We ran ωB97X-D3(BJ) on gaseous SbEtCl2 (name: dichloro(ethyl)antimony) and found that its antimony–carbon distance (centre to ligand) is 2.135 Å, its antimony–chlorine distance (centre to ligand) is 2.338 Å, its smallest angle between Sb–C and Sb–Cl bonds at the same Sb atom is 95 °, its ∠(C–Sb–Cl)_max is 96 ° and its θ_Cl-Sb-Cl is 98 °.